HfRh2Ni (P4/mmm) by DFT-r2SCAN -> ρ 12.88 g/cm3, nearest-neighbor distance averaged over all atoms 2.702 Å, a 3.915 Å, c 3.726 Å, average Hf-site bond length (12 nearest neighbors) 2.724 Å
monoclinic Se3Sn2TeZn2 (C2) by DFT-PBEsol -> ρ 5.907 g/cm3, nearest-neighbor distance averaged over all atoms 2.575 Å, a 13.25 Å, b-axis lattice constant 4.676 Å, c 6.886 Å, β angle of the conventional unit cell 105.1 °
monoclinic LuNbSe4 (C2/c) by DFT-r2SCAN -> ρ 6.680 g/cm3, nearest-neighbor distance averaged over all atoms 2.570 Å, a 8.070 Å, b-axis lattice constant 14.01 Å, c 6.410 Å, β angle of the conventional unit cell 126.8 °
CdHgSnGeAs4 (I-4) by DFT-r2SCAN -> ρ 6.209 g/cm3, nearest-neighbor distance averaged over all atoms 2.534 Å, a 5.913 Å, c 12.30 Å, mean nearest-neighbour (NN) distance of cadmium for a coordination number of 4 2.624 Å, mean nearest-neighbour (NN) distance of mercury for a coordination number of 4 2.629 Å
ScPt2Ga (I4/mmm) by DFT-r2SCAN -> ρ 13.26 g/cm3, nearest-neighbor distance averaged over all atoms 2.792 Å, a 4.062 Å, c 7.663 Å, average Ga-site bond length (12 nearest neighbors) 2.819 Å
La3YC8 (Immm) by DFT-r2SCAN -> ρ 5.090 g/cm3, nearest-neighbor distance averaged over all atoms 1.725 Å, a 5.509 Å, b-axis lattice constant 6.482 Å, c 10.99 Å, mean nearest-neighbour (NN) distance of yttrium for a coordination number of 10 2.735 Å
triclinic Cu2GaInSSe3 (P1) by DFT-HSE06 -> ρ 5.324 g/cm3, nearest-neighbor distance averaged over all atoms 2.379 Å, a 5.660 Å, b-axis lattice constant 5.672 Å, c 6.900 Å, average Ga-site bond length (4 nearest neighbors) 2.401 Å
Mg3Ir2RhAl3 (P-62m) by DFT-r2SCAN -> ρ 7.670 g/cm3, nearest-neighbor distance averaged over all atoms 2.634 Å, a 7.255 Å, c 3.045 Å, average Al-site bond length (12 nearest neighbors) 2.820 Å
MgWO4 (P21/c) by DFT-HSE06 -> ρ 2.808 g/cm3, nearest-neighbor distance averaged over all atoms 1.793 Å, a 6.059 Å, b-axis lattice constant 10.32 Å, c 11.94 Å, β angle of the conventional unit cell 120.4 ° [experiment: MgWO4 (monoclinic, P2/c): density 6.8 g/cm³]
monoclinic C6HfSi4Ti (Cm) by DFT-r2SCAN -> ρ 4.884 g/cm3, nearest-neighbor distance averaged over all atoms 1.920 Å, a 5.532 Å, b-axis lattice constant 9.729 Å, c 5.521 Å, β angle of the conventional unit cell 110.0 °
monoclinic AsH4Sb3Sr4 (Cm) by DFT-r2SCAN -> ρ 4.313 g/cm3, nearest-neighbor distance averaged over all atoms 2.052 Å, a 9.200 Å, b-axis lattice constant 9.952 Å, c 7.622 Å, β angle of the conventional unit cell 118.7 °
tetragonal PdV5 (P4/mmm) by DFT-PBEsol -> ρ 7.558 g/cm3, nearest-neighbor distance averaged over all atoms 2.541 Å, a 2.975 Å, c 8.964 Å, average V-site bond length (12 nearest neighbors) 2.691 Å